Calculated properties

| formula | system | method | remark | result |
|---|---|---|---|---|
| unsupported 2-cation-layer (010) slab cleaved from ferroelectric o-HfO2 (Pca21) | polar c axis, coverage of 2 H2O per 26 Å² on each face | r2SCAN+rVV10 | not checked against measurements | tensile surface stress along the 5.04 Å in-plane lattice vector (compression negative) -1.16 N/m; surface stress τ transverse to the 5.04 Å unit-cell edge (τ > 0 tensile) -1.81 N/m; absolute off-diagonal component of the surface stress tensor, with one axis along the 5.04 Å cell edge 0.00 N/m |
| RuO(OH)(a) → RuO2(a) + H(a) on the (110) face of CsCl-prototype RuSi terminated by both Ru and Si | - | optB88-vdW//rev-vdW-DF2 | this method puts whole depositions too far uphill; the surface itself rearranges | reaction energy with each species adsorbed separately -0.80 eV |
| clean Si(001)-(2×1) surface | band of the Ge-H stretch of GeH bonded to Ge and two Si (one mode per cell) at the reacting site after the step SiH2Cl2(g) → SiHCl2* + H* (at the two atoms of one dimer (bare Ge and bare Ge)), computational cell 2.4 nm² in area | DFT-PBEsol | the product may have lower forms | avg. bond length (stretching bonds) 1.547 Å |
| the transition state for diffusion of N into the Ni/Si-terminated NiSi(111) surface | axes b < a < c, the most weakly bound atom of an adsorbed layer of 5.2 N atoms/nm² (4 per cell), with the others left on the surface, between its most stable site up to 2.15 Å deep and that 2.15 to 4.3 Å deep | rev-vdW-DF2 | the layer reconstructs the surface, and other reconstructions may be lower | vibrational wavenumber of N in the frozen host (lower of two modes normal to the path) 486 cm⁻¹; frozen-host vibration frequency of the nitrogen atom for the harder of its two modes transverse to the path 724 cm⁻¹ |